Calculated properties

Task: estimate the LDA result for AgC2N3 (silver(I) dicyanamide) in Pnma, orthorhombic (under 4 GPa).
Answer: calculated band gap 2.94 eV